Relaxed structures from a DFT study of N on O's site in HfSiO4 (I41/amd)

They can include metastable forms and reference structures, such as a clean host or a free molecule. Learned potentials proposed many of the starting structures, and made any amorphous part.

A periodic cell (Hf30NO119Si30, charge +2, net moment 1 μB), relaxed in HSE06:
180
Lattice="9.8718 3.2906 8.9562 3.2906 -9.8718 -8.9562 -3.2906 9.8718 -8.9562" pbc="T T T"
O -0.007 0.438 -16.745
Si -0.005 1.652 -15.669
O 1.21 -1.636 -15.257
O 1.205 1.661 -14.588
Hf 3.283 1.64 -14.175
O 3.266 -0.432 -13.76
O -0.059 3.74 -13.081
Si 3.247 -1.643 -12.694
Hf -0.013 1.646 -12.685
O 2.089 -4.923 -12.264
O 4.507 1.619 -12.272
O 2.075 1.655 -12.272
O 2.059 -1.653 -11.603
O 4.48 -1.597 -11.621
Si 3.299 -4.93 -11.19
Si 3.288 1.638 -11.196
Hf 0.032 4.936 -11.209
O 6.522 0.394 -10.81
O -0.012 0.454 -10.791
O 6.579 2.839 -10.784
O -0.027 2.878 -10.779
O 3.302 -6.14 -10.113
O 3.321 -3.708 -10.121
O 3.279 0.425 -10.118
O 3.295 2.852 -10.122
Hf 3.297 -8.226 -9.702
Hf 3.217 -1.64 -9.672
Si 6.564 1.61 -9.716
Si -0.013 1.659 -9.705
Hf 3.307 4.926 -9.702
O 1.183 -1.617 -9.299
O -1.18 4.944 -9.299
O 1.225 4.93 -9.305
O 5.379 4.943 -9.289
O 5.358 -1.688 -9.241
O 5.378 -4.962 -8.606
O 5.36 1.62 -8.633
O 7.781 1.618 -8.644
O 1.202 1.655 -8.632
O -1.217 8.208 -8.619
Hf 3.309 -4.945 -8.214
Si 6.623 -1.663 -8.201
Hf 3.283 1.641 -8.214
Si 0.036 4.943 -8.207
Si 6.593 4.927 -8.213
O 3.293 -7.015 -7.798
O 3.261 -2.863 -7.793
O 3.283 -0.444 -7.801
O 3.304 3.717 -7.8
O 3.261 6.14 -7.801
O 6.638 -2.875 -7.14
O 6.622 -0.446 -7.148
O 0.004 3.733 -7.136
O 6.576 3.717 -7.135
O 6.613 6.141 -7.142
O 0.02 6.153 -7.132
Hf 6.588 -4.952 -6.7
Si 3.295 -1.651 -6.717
Hf 6.573 1.642 -6.728
Hf 0.002 1.664 -6.721
Si 3.289 4.925 -6.725
Hf -0.009 8.229 -6.71
O 4.55 8.067 -6.392
O 2.086 -4.969 -6.33
O 4.505 -4.932 -6.279
O 2.077 1.638 -6.308
O 4.498 1.626 -6.31
O 8.654 1.657 -6.314
O 2.113 8.285 -6.248
O 4.511 -1.669 -5.65
O 2.086 -1.626 -5.64
O 8.665 -1.645 -5.617
O 2.084 4.922 -5.639
O 8.654 4.945 -5.634
O 4.495 4.954 -5.638
Si 3.38 8.051 -5.306
Si 3.274 -4.94 -5.229
Hf 6.585 -1.648 -5.217
Si 3.288 1.623 -5.232
Si 9.862 1.655 -5.232
Hf 0.008 4.936 -5.213
Hf 6.579 4.931 -5.227
O 6.597 -6.155 -4.8
O 6.583 -3.729 -4.807
O 6.568 0.435 -4.821
O 0.009 0.452 -4.811
O 0.005 2.868 -4.807
O 6.561 2.864 -4.813
O 0.005 7.017 -4.805
O 6.495 7.036 -4.828
O 9.86 0.445 -4.156
O 3.291 2.837 -4.155
O 9.857 2.866 -4.152
N 3.935 9.354 -4.163
O 3.225 -3.739 -4.133
O 9.877 -3.715 -4.142
O 3.287 0.42 -4.146
O 3.206 7.006 -4.102
Si 6.509 8.319 -3.889
Si 6.586 -4.938 -3.731
Hf 3.286 -1.647 -3.728
Hf 9.878 -1.632 -3.725
Si 6.563 1.647 -3.742
Si 0.004 1.658 -3.728
Hf 3.284 4.873 -3.735
O 1.212 -1.665 -3.308
O 5.363 -1.659 -3.323
O 7.79 -1.642 -3.319
O 1.223 4.937 -3.31
O 5.35 4.967 -3.307
O 7.771 4.971 -3.312
O 4.889 8.781 -3.326
O 5.356 -4.94 -2.664
O 5.358 1.646 -2.656
O 7.774 1.651 -2.666
O 7.79 -4.938 -2.648
O 1.214 1.647 -2.649
O 7.42 8.253 -2.593
Hf 9.84 1.663 -2.258
Hf 9.88 -4.919 -2.23
Si 6.576 -1.647 -2.25
Hf 3.287 1.616 -2.232
Si 6.564 4.97 -2.227
Hf 3.107 8.123 -2.098
O 3.281 -2.876 -1.816
O 9.885 -2.849 -1.84
O 3.293 -0.454 -1.818
O 9.877 -0.415 -1.843
O 3.292 3.7 -1.825
O 3.292 6.117 -1.785
O 6.577 -2.86 -1.17
O 6.57 -0.435 -1.172
O 6.577 3.749 -1.154
O 6.513 6.191 -1.15
O 6.531 10.289 -1.143
Si 9.884 -1.63 -0.78
Hf 6.569 1.651 -0.759
Si 3.288 -1.662 -0.736
Si 3.298 4.882 -0.722
Hf 6.657 8.238 -0.593
O 8.637 1.681 -0.355
O 4.505 8.211 -0.409
O 11.088 -4.947 -0.342
O 2.082 1.638 -0.322
O 4.503 1.63 -0.326
O 4.5 -1.655 0.348
O 8.671 -1.639 0.286
O 11.098 -1.634 0.296
O 4.508 4.9 0.347
O 8.646 4.954 0.326
Hf 6.587 -1.653 0.695
Si 9.839 1.671 0.728
Si 3.295 1.634 0.754
Hf 6.578 4.912 0.763
Hf 6.569 11.54 0.75
O 6.61 0.409 1.158
O 6.562 2.838 1.183
O 6.602 7.018 1.202
O 6.597 9.436 1.201
O 3.293 0.424 1.833
O 9.849 0.447 1.772
O 3.314 2.84 1.842
O 9.857 2.874 1.817
Hf 9.914 -1.641 2.14
Si 6.587 1.61 2.243
Si 6.593 8.227 2.288
O 5.376 4.933 2.663
O 7.798 4.935 2.657
O 7.804 1.629 3.323
O 7.808 8.234 3.343
O 5.405 1.547 3.363
Hf 9.895 1.698 3.705
Si 6.59 4.955 3.734
O 9.987 -0.388 4.009
O 6.589 3.74 4.814
Hf 6.596 1.728 5.248
O 8.67 1.668 5.641
O 8.663 4.938 6.302
Si 9.874 1.636 6.73
O 9.885 2.849 7.806

A periodic cell (Hf30NO119Si30, net moment 1 μB), relaxed in HSE06:
180
Lattice="9.8718 3.2906 8.9562 3.2906 -9.8718 -8.9562 -3.2906 9.8718 -8.9562" pbc="T T T"
O -0.002 0.436 -16.755
Si -0.002 1.647 -15.677
O 1.209 -1.642 -15.262
O 1.21 1.646 -14.6
Hf 3.291 1.648 -14.186
O 3.299 -0.435 -13.775
O -0.003 3.724 -13.108
Si 3.289 -1.645 -12.697
Hf -0.003 1.647 -12.693
O 2.076 -4.933 -12.277
O 2.077 1.642 -12.278
O 4.501 1.644 -12.272
O 2.082 -1.642 -11.615
O 4.509 -1.638 -11.629
Si 3.289 -4.936 -11.201
Si 3.286 1.643 -11.198
Hf -0.005 4.935 -11.201
O -0.001 0.435 -10.784
O 6.577 0.446 -10.752
O -0.004 2.857 -10.785
O 6.578 2.877 -10.767
O 3.288 -6.145 -10.121
O 3.293 -3.721 -10.127
O 3.289 0.433 -10.12
O 3.287 2.856 -10.124
Hf 3.288 -8.225 -9.706
Hf 3.288 -1.645 -9.705
Si -0.003 1.647 -9.707
Si 6.577 1.66 -9.691
Hf 3.287 4.933 -9.707
O 1.21 -1.645 -9.292
O 5.362 -1.645 -9.284
O -1.217 4.934 -9.294
O 1.206 4.934 -9.294
O 5.367 4.944 -9.29
O 5.368 -4.936 -8.629
O 1.208 1.647 -8.63
O 5.365 1.661 -8.616
O 7.79 1.661 -8.616
O -1.216 8.226 -8.63
Hf 3.291 -4.936 -8.215
Si 6.578 -1.642 -8.211
Hf 3.287 1.643 -8.212
Si -0.005 4.933 -8.217
Si 6.58 4.939 -8.213
O 3.289 -7.013 -7.798
O 3.285 -2.858 -7.8
O 3.285 -0.436 -7.798
O 3.286 3.717 -7.804
O 3.286 6.136 -7.807
O 6.578 -2.855 -7.135
O 6.577 -0.43 -7.135
O -0.006 3.722 -7.14
O 6.581 3.728 -7.135
O -0.007 6.145 -7.14
O 6.583 6.149 -7.137
Hf 6.579 -4.935 -6.722
Si 3.286 -1.648 -6.721
Hf -0.004 1.646 -6.722
Hf 6.577 1.649 -6.715
Si 3.287 4.926 -6.725
Hf -0.007 8.223 -6.728
O 2.077 -4.937 -6.307
O 4.5 -4.935 -6.306
O 2.074 1.641 -6.306
O 4.498 1.64 -6.302
O 8.658 1.647 -6.302
O 2.069 8.174 -6.326
O 4.506 8.174 -6.326
O 2.074 4.919 -5.651
O 4.501 4.92 -5.651
O 2.074 -1.649 -5.644
O 4.498 -1.648 -5.644
O 8.657 -1.638 -5.646
O 8.659 4.937 -5.643
Si 3.288 8.152 -5.263
Si 3.288 -4.937 -5.23
Hf 6.578 -1.643 -5.229
Si 3.285 1.636 -5.228
Si 9.87 1.65 -5.228
Hf -0.002 4.934 -5.231
Hf 6.578 4.935 -5.229
O 6.579 -6.146 -4.813
O 6.579 -3.722 -4.813
O -0.004 0.434 -4.811
O 6.578 0.434 -4.81
O -0.005 2.856 -4.815
O 6.58 2.856 -4.812
O -0.006 7.013 -4.815
O 6.582 7.013 -4.813
O 3.286 -3.727 -4.152
O 9.868 -3.703 -4.155
O 3.285 0.425 -4.152
O 9.872 0.44 -4.151
O 9.872 2.86 -4.15
O 3.288 6.961 -4.17
O 3.286 2.844 -4.149
N 3.288 9.448 -4.149
Si 6.578 -4.934 -3.736
Hf 3.286 -1.649 -3.737
Hf 9.87 -1.634 -3.738
Si -0.004 1.647 -3.735
Si 6.579 1.646 -3.733
Hf 3.288 4.915 -3.733
Si 6.577 8.227 -3.74
O 1.206 -1.649 -3.321
O 5.365 -1.645 -3.321
O 7.79 -1.641 -3.321
O 1.208 4.928 -3.323
O 5.369 4.928 -3.323
O 7.791 4.936 -3.319
O 5.366 -4.936 -2.659
O 7.789 -4.931 -2.658
O 1.208 1.645 -2.658
O 5.367 1.644 -2.656
O 7.791 1.647 -2.657
O 5.357 8.235 -2.672
O 7.784 8.229 -2.66
Hf 9.869 -4.918 -2.24
Si 6.578 -1.643 -2.246
Hf 3.288 1.639 -2.242
Hf 9.87 1.65 -2.243
Si 6.578 4.935 -2.244
Hf 3.287 8.228 -2.233
O 3.284 -2.86 -1.83
O 9.871 -2.848 -1.829
O 3.283 -0.437 -1.83
O 9.873 -0.426 -1.829
O 3.288 3.715 -1.822
O 3.288 6.138 -1.831
O 6.578 -2.856 -1.169
O 6.578 -0.433 -1.166
O 6.579 3.725 -1.165
O 6.573 6.149 -1.169
O 6.575 10.306 -1.163
Si 3.284 -1.648 -0.754
Si 9.872 -1.637 -0.753
Si 3.288 4.933 -0.751
Hf 6.579 1.646 -0.745
Hf 6.577 8.228 -0.749
O 11.082 -4.928 -0.334
O 2.076 1.641 -0.334
O 4.5 1.641 -0.334
O 8.658 1.647 -0.335
O 4.502 8.228 -0.328
O 4.498 -1.645 0.319
O 8.659 -1.64 0.32
O 11.083 -1.64 0.325
O 4.499 4.934 0.328
O 8.656 4.936 0.325
Hf 6.578 -1.652 0.729
Si 3.288 1.644 0.743
Si 9.869 1.647 0.742
Hf 6.577 4.935 0.741
Hf 6.576 11.52 0.745
O 6.579 0.426 1.172
O 6.578 2.853 1.155
O 6.58 7.017 1.156
O 6.58 9.441 1.157
O 3.292 0.433 1.82
O 9.865 0.435 1.819
O 3.284 2.858 1.818
O 9.873 2.859 1.818
Hf 9.873 -1.647 2.229
Si 6.578 1.646 2.244
Si 6.579 8.229 2.234
O 5.367 4.946 2.648
O 7.789 4.944 2.648
O 5.362 1.674 3.314
O 7.794 1.674 3.314
O 7.79 8.231 3.311
Hf 9.865 1.648 3.727
Si 6.578 4.958 3.724
O 9.857 -0.435 4.137
O 6.578 3.757 4.81
Hf 6.578 1.698 5.244
O 8.655 1.646 5.641
O 8.657 4.941 6.299
Si 9.869 1.645 6.715
O 9.869 2.858 7.791

A periodic cell (Hf30NO119Si30, charge -1), relaxed in HSE06:
180
Lattice="9.8718 3.2906 8.9562 3.2906 -9.8718 -8.9562 -3.2906 9.8718 -8.9562" pbc="T T T"
O 0.001 0.431 -16.749
Si 0.004 1.644 -15.674
O 1.211 -1.653 -15.257
O 1.212 1.642 -14.594
Hf 3.303 1.641 -14.179
O 3.277 -0.442 -13.771
O -0.003 3.723 -13.106
Si 3.288 -1.648 -12.689
Hf 0.003 1.643 -12.691
O 2.084 -4.934 -12.275
O 4.471 1.607 -12.298
O 2.065 1.65 -12.263
O 4.496 -1.652 -11.609
O 2.077 -1.647 -11.611
Si 3.292 -4.936 -11.195
Si 3.288 1.642 -11.196
Hf 0.002 4.935 -11.194
O 0.002 0.432 -10.782
O -0.001 2.857 -10.782
N 6.582 2.867 -10.824
O 6.582 0.38 -10.731
O 3.299 -6.145 -10.116
O 3.286 -3.725 -10.118
O 3.289 0.432 -10.115
O 3.294 2.855 -10.118
Hf 3.277 -8.229 -9.709
Hf 3.293 -1.645 -9.702
Si 0.007 1.644 -9.706
Si 6.582 1.66 -9.708
Hf 3.306 4.937 -9.708
O 5.364 -1.666 -9.278
O 1.213 -1.645 -9.288
O -1.209 4.937 -9.288
O 1.216 4.936 -9.29
O 5.357 4.968 -9.266
O 5.368 -4.933 -8.628
O 1.216 1.646 -8.628
O 5.375 1.608 -8.593
O 7.79 1.608 -8.592
O -1.213 8.224 -8.626
Hf 3.288 -4.939 -8.21
Si 6.581 -1.654 -8.209
Hf 3.309 1.645 -8.209
Si 0.006 4.937 -8.213
Si 6.582 4.941 -8.213
O 3.301 -7.014 -7.791
O 3.285 -2.86 -7.792
O 3.288 -0.437 -7.792
O 3.292 3.726 -7.794
O 3.282 6.154 -7.788
O 6.579 -2.865 -7.131
O 6.58 -0.451 -7.122
O 0.005 3.725 -7.138
O 6.582 3.726 -7.135
O 0.006 6.148 -7.135
O 6.58 6.146 -7.122
Hf 6.582 -4.938 -6.722
Si 3.287 -1.648 -6.715
Hf 0.004 1.644 -6.725
Hf 6.582 1.637 -6.728
Si 3.29 4.938 -6.719
Hf -0.002 8.228 -6.718
O 2.079 -4.94 -6.302
O 4.501 -4.935 -6.302
O 2.082 1.646 -6.302
O 4.503 1.647 -6.293
O 8.661 1.642 -6.291
O 2.078 8.241 -6.298
O 4.5 8.238 -6.297
O 2.078 -1.646 -5.637
O 4.501 -1.649 -5.639
O 8.66 -1.643 -5.643
O 2.078 4.934 -5.64
O 4.501 4.935 -5.641
O 8.662 4.934 -5.642
Si 3.29 -4.937 -5.225
Hf 6.583 -1.646 -5.226
Si 3.29 1.647 -5.222
Si 9.875 1.638 -5.219
Hf -0.001 4.935 -5.227
Hf 6.582 4.932 -5.231
Si 3.289 8.247 -5.214
O 6.582 -6.146 -4.813
O 6.575 -3.724 -4.814
O 0.001 0.436 -4.814
O 6.579 0.431 -4.806
O 0.008 2.858 -4.817
O 6.582 2.858 -4.807
O 0.003 7.011 -4.809
O 6.581 7.01 -4.805
O 9.873 -3.703 -4.182
O 3.289 7.015 -4.157
O 3.29 -3.725 -4.148
O 3.292 0.434 -4.146
O 9.875 0.429 -4.141
O 3.289 2.859 -4.146
O 9.875 2.853 -4.146
O 3.29 9.442 -4.127
Si 6.577 -4.934 -3.735
Hf 9.871 -1.664 -3.717
Hf 3.29 -1.645 -3.732
Si 0.005 1.647 -3.736
Si 6.581 1.645 -3.732
Hf 3.29 4.943 -3.734
Si 6.584 8.223 -3.732
O 1.227 -1.641 -3.306
O 5.368 -1.645 -3.314
O 7.788 -1.641 -3.316
O 1.212 4.936 -3.317
O 5.369 4.935 -3.318
O 7.794 4.934 -3.319
O 5.361 -4.938 -2.662
O 7.778 -4.917 -2.656
O 1.22 1.643 -2.662
O 5.369 1.646 -2.654
O 7.792 1.645 -2.654
O 5.376 8.22 -2.652
O 7.797 8.226 -2.655
Hf 9.872 -5.018 -2.251
Si 6.579 -1.644 -2.237
Hf 3.289 1.645 -2.238
Hf 9.872 1.641 -2.239
Si 6.582 4.936 -2.244
Hf 3.291 8.239 -2.243
O 3.294 -2.858 -1.822
O 9.87 -2.847 -1.831
O 3.296 -0.434 -1.821
O 9.871 -0.426 -1.812
O 3.287 3.722 -1.825
O 3.288 6.144 -1.831
O 6.572 -2.851 -1.157
O 6.581 -0.43 -1.16
O 6.582 3.724 -1.168
O 6.586 6.147 -1.166
O 6.585 10.303 -1.159
Si 3.287 4.937 -0.752
Si 9.87 -1.653 -0.749
Si 3.29 -1.646 -0.744
Hf 6.581 1.647 -0.74
Hf 6.579 8.228 -0.745
O 11.098 -4.904 -0.31
O 2.076 1.643 -0.336
O 4.499 1.646 -0.331
O 8.661 1.648 -0.33
O 4.507 8.206 -0.322
O 4.501 -1.642 0.333
O 8.66 -1.645 0.336
O 11.081 -1.648 0.334
O 4.501 4.935 0.32
O 8.664 4.934 0.322
Si 3.285 1.645 0.744
Si 9.874 1.645 0.746
Hf 6.583 4.938 0.737
Hf 6.566 11.515 0.748
Hf 6.581 -1.639 0.753
O 6.581 0.442 1.162
O 6.581 2.861 1.157
O 6.587 7.019 1.157
O 6.584 9.437 1.162
O 3.284 0.432 1.819
O 9.877 0.432 1.82
O 3.281 2.859 1.816
O 9.88 2.86 1.817
Hf 9.87 -1.648 2.239
Si 6.581 1.654 2.249
Si 6.583 8.227 2.24
O 5.369 4.958 2.628
O 7.797 4.958 2.628
O 5.355 1.657 3.299
O 7.807 1.657 3.3
O 7.798 8.232 3.311
Hf 9.86 1.641 3.733
Si 6.583 4.962 3.704
O 9.885 -0.443 4.141
O 6.582 3.737 4.743
Hf 6.582 1.701 5.303
O 8.693 1.606 5.614
O 8.676 4.955 6.299
Si 9.876 1.641 6.716
O 9.87 2.853 7.794
